trigonal V₅Ti₃C₄ [#156], at the lattice parameters of Ti₃Ta₅C₄; PBE; density of states within about 0.4 eV of the Fermi level: 0.903 states/eV per atom; spin polarisation near the Fermi level: 2.57 %; largest spin moment on one atom: 1.362 μB
trigonal Al₂In₄N₃As₃ [#156]; LAK; density of states within about 0.4 eV of the Fermi level: 0.090 states/eV per atom
TaNb3P4 [Pmm2]; PBE; density of states within about 0.4 eV of the Fermi level: 0.546 states/eV per atom
NbW3S8 [P-6m2]; optB88-vdW (remark: doubtful); density of states within about 0.4 eV of the Fermi level: 0.189 states/eV per atom
RuCo3PtSi10 [Imm2]; PBEsol; density of states within about 0.4 eV of the Fermi level: 0.383 states/eV per atom
hexagonal ReTi₂WS₈ [#187], +1.6% (0001) biaxial strain, out-of-plane dimension fixed; PBE+D3(BJ) (remark: doubtful: the average over energy may be far from the value at the Fermi level itself, and can even change the other way); density of states within about 0.4 eV of the Fermi level: 0.367 states/eV per atom; spin polarisation near the Fermi level: 6.86 %
hexagonal Sn₂NiFe [#191], at 12 GPa; PW91; density of states within about 0.4 eV of the Fermi level: 0.674 states/eV per atom; spin polarisation near the Fermi level: -21.01 %; largest spin moment on one atom: 1.723 μB
Ba2YZn4O8 [Cmmm]; PBE (remark: doubtful: the average over energy may be far from the value at the Fermi level itself, and can even change the other way); density of states within about 0.4 eV of the Fermi level: 0.211 states/eV per atom
tetragonal Mo₃Hf₄C₃N₄ [#107]; PBEsol; density of states within about 0.4 eV of the Fermi level: 0.528 states/eV per atom
IrCS4 [P21/c], -1.5% uniaxial strain along [100]; PBE; density of states within about 0.4 eV of the Fermi level: 0.132 states/eV per atom
orthorhombic Nb₃ZrO₈ [#21]; PBE; density of states within about 0.4 eV of the Fermi level: 0.383 states/eV per atom
spinel Ni₂CoS₄; PBE; density of states within about 0.4 eV of the Fermi level: 0.502 states/eV per atom
Ag3CuAl8 [C222]; PBE (remark: doubtful); density of states within about 0.4 eV of the Fermi level: 0.325 states/eV per atom
Ti2GeSi3 [P2/c]; r²SCAN; density of states within about 0.4 eV of the Fermi level: 0.341 states/eV per atom
tetragonal Ni₂Co₂RuSi₁₀ [#107]; PBE; density of states within about 0.4 eV of the Fermi level: 0.289 states/eV per atom
trigonal Ti₆CN₅ [#164]; WC; density of states within about 0.4 eV of the Fermi level: 0.371 states/eV per atom